First-principles data

At the the study of a defect (r2SCAN+rVV10, against HSE06's band edges) level, interstitial H in GaAl6Sb7 (I-4m2) shows a defect's formation energy in mid-gap, under the growth that favours it of 1.70 eV. At the the study of a defect (r2SCAN+rVV10, against HSE06's band edges) level, a substitutional Zr impurity at the Al site (Zr_Al) in ordered In0.5Al0.5N (Cm, #8) shows a defect's formation energy in mid-gap, under the growth that favours it of -0.68 eV. According to the study of a defect (r2SCAN+rVV10, against HSE06's band edges), a substitutional P impurity at the S site (P_S) in CuZnBeGaS4 (P2221, #17) has a defect's formation energy in mid-gap, under the growth that favours it of 0.48 eV and a peak energy of the acceptor's emission of 1.68 eV. At the the study of a defect (r2SCAN, against HSE06's band edges) level, the F interstitial (F_i) in olivine-type BeAl2O4 shows a defect's formation energy in mid-gap, under the growth that favours it of 4.30 eV and a mid-gap cost of interstitial F from its element of 1.37 eV. According to the study of a defect (r2SCAN, against HSE06's band edges, with one trapped carrier's self-interaction removed), a substitutional Al impurity at the Si site (Al_Si) in AgInSiSe4 (I-4, #82) has a defect's formation energy in mid-gap, under the growth that favours it of 0.13 eV. At the the study of a defect (r2SCAN, against HSE06's band edges) level, a substitutional Pd impurity at the Ag site (Pd_Ag) in AgPN2 (I-42d, #122) shows a defect's formation energy in mid-gap, under the growth that favours it of 1.11 eV. According to the study of a defect (r2SCAN, against HSE06's band edges), the Li interstitial (Li_i) in ordered Ga0.25Al0.75N (Pmn21, #31) has a defect's formation energy in mid-gap, under the growth that favours it of 1.50 eV and an interstitial's formation energy in mid-gap, from its element of 0.96 eV. At the the study of a defect (r2SCAN, against HSE06's band edges) level, the H interstitial (H_i) in Nd2Be2O5 (C2/c, #15) shows a defect's formation energy in mid-gap, under the growth that favours it of 0.68 eV. According to the study of a defect (r2SCAN, against HSE06's band edges), interstitial H in CuHgBeAlTe4 (I-4) has a defect's formation energy in mid-gap, under the growth that favours it of 1.75 eV. At the the study of a defect (r2SCAN+rVV10, against HSE06's band edges, with one trapped carrier's self-interaction removed) level, a substitutional K impurity at the Ba site (K_Ba) in Ba2SiS3F2 (Pnma, #62) shows a defect's formation energy in mid-gap, under the growth that favours it of 0.38 eV. At the the study of a defect (r2SCAN+rVV10, against HSE06's band edges) level, Se on Br's site in RbCdBr3 (Pnma) shows a defect's formation energy in mid-gap, under the growth that favours it of 0.78 eV. According to the study of a defect (r2SCAN, against HSE06's band edges), the H interstitial (H_i) in ordered Cd0.25Zn0.75Te (I-42m, #121) has a defect's formation energy in mid-gap, under the growth that favours it of 2.15 eV. According to the study of a defect (r2SCAN, against HSE06's band edges), a substitutional Zn impurity at the In site (Zn_In) in ordered In1.5Al0.5S3 (I41/amd, #141) has a defect's formation energy in mid-gap, under the growth that favours it of 1.00 eV. According to the study of a defect (r2SCAN, against HSE06's band edges), the Cu interstitial (Cu_i) in CaMgO2 (Pmmn, #59) has a defect's formation energy in mid-gap, under the growth that favours it of 4.09 eV and a mid-gap cost of interstitial Cu from its element of 4.09 eV. At the the study of a defect (r2SCAN, against HSE06's band edges) level, a substitutional B impurity at the Si site (B_Si) in CdSiN2 (Pna21, #33) shows a defect's formation energy in mid-gap, under the growth that favours it of 2.80 eV. At the the study of a defect (r2SCAN, against HSE06's band edges, with one trapped carrier's self-interaction removed) level, a substitutional N impurity at the O site (N_O) in KCuU2V2O12 (Pc, #7) shows a defect's formation energy in mid-gap, under the growth that favours it of 3.06 eV. According to the study of a defect (r2SCAN+rVV10, against HSE06's band edges), the H interstitial (H_i) in KSiB3 (R-3m, #166) has a defect's formation energy in mid-gap, under the growth that favours it of 1.80 eV. At the the study of a defect (r2SCAN, against HSE06's band edges) level, interstitial H in Bi2Si2O7 (C2/m) shows a defect's formation energy in mid-gap, under the growth that favours it of 0.22 eV. At the the study of a defect (r2SCAN, against HSE06's band edges) level, a substitutional B impurity at the Ge site (B_Ge) in BeGeAsP (Cc, #9) shows a defect's formation energy in mid-gap, under the growth that favours it of 0.89 eV. At the the study of a defect (r2SCAN, against HSE06's band edges) level, interstitial Ne in Ba5SrO6 (C2/m) shows a defect's formation energy in mid-gap, under the growth that favours it of 1.96 eV and an interstitial's formation energy in mid-gap, from its element of 1.96 eV. According to the study of a defect (r2SCAN+rVV10, against HSE06's band edges), Be on Al's site in CuAlS2 (Pna21) has a defect's formation energy in mid-gap, under the growth that favours it of -0.41 eV. According to the study of a defect (r2SCAN, against HSE06's band edges), a substitutional Zn impurity at the In site (Zn_In) in CsInS2 (C2/c, #15) has a defect's formation energy in mid-gap, under the growth that favours it of 0.47 eV. At the the study of a defect (r2SCAN, against HSE06's band edges) level, a substitutional Li impurity at the Mg site (Li_Mg) in ordered Mg0.75Hg0.25S (P-43m, #215) shows a defect's formation energy in mid-gap, under the growth that favours it of 0.47 eV. At the the study of a defect (r2SCAN+rVV10, against HSE06's band edges) level, the Co interstitial (Co_i) in MoTe2O7 (Pmn21, #31) shows a defect's formation energy in mid-gap, under the growth that favours it of 1.43 eV and a mid-gap cost of interstitial Co from its element of 0.04 eV.